Computed values

r2SCAN meta-GGA gives La2Cd (space group No. 139) an abs(P(E_F)) of 2 %.